methylated amorphous SiO2 (a model of SiOCH), with 2.8 Si-CH3 and 1.4 OH per nm², 1,3-diisopropylimidazol-2-ylidene adsorbed, 1.45 nm² cell, gas at 10 Pa by transition-state theory on ωB97M-V//r2SCAN+rVV10 (remark: not checked against measurements; one patch of a glass that a learned potential made; the slab may have a lower form) → log10(equilibrium coverage) of the molecularly adsorbed species at 250 °C, as a fraction of sites and with reactions neglected -6.5